DFT results

Calculations on the (0001) surface of cesium scandium thorium selenide Cs3Sc8Th3Se16 (space group R-3m) with r²SCAN yield a WF of 1.5 eV. Calculations on the (10-12) surface of hafnium niobium carbide Hf2NbC3 (space group P-3m1) with r²SCAN yield a WF of 3.6 eV. Calculations on the (110) surface of manganese cobalt arsenide Mn3CoAs3 (space group Pnma) with r²SCAN yield a WF of 4.3 eV. Calculations on the (110) surface of Fe5Pt4Au intermetallic (space group P4/m) with r²SCAN yield a WF of 4.5 eV. With r2SCAN+D4, we obtain for the (10-2) surface of tantalum triselenide (TaSe3) (space group P21/m) a WF of 5.3 eV. With r²SCAN, we obtain for a Ta17C9N10(20-3) slab (space group C2/m) a WF of 3.7 eV. Calculations on the (11-20) surface of K3Pd8Hg (space group R3m) with r²SCAN yield a WF of 3.4 eV. Calculations on a tetragonal dimolybdenum boride(101) slab (space group I4/mcm) with r²SCAN yield a WF of 4.0 eV. Calculations on the (001) surface of Ni3Cd2Al2 (space group I4/mmm) (no spin) with r²SCAN yield a WF of 4.0 eV. With r²SCAN, we obtain for the (01-12) surface of Cu3Zn2Al3 intermetallic (space group R-3m) a WF of 4.4 eV. Calculations on the (010) surface of CuInPb2 intermetallic (space group Cmcm) with r²SCAN yield a WF of 3.8 eV. Calculations on a half-Heusler SnGaLi(210) slab (space group F-43m) with r²SCAN yield a WF of 4.0 eV. With r²SCAN, we obtain for the (101) surface of hafnium iron arsenide HfFeAs (space group Pnma) a WF of 3.6 eV. Calculations on the (10-10) surface of Ru3Al intermetallic (space group P63/mmc) with r²SCAN yield a WF of 4.8 eV. Calculations on a TaTeSe(0001) slab (space group P-3m1) with GGA-PBEsol yield a WF of 5.0 eV. Calculations on an Au2Pt6CaNaB2(0001) slab (space group P6/mmm) with r²SCAN yield a WF of 4.2 eV.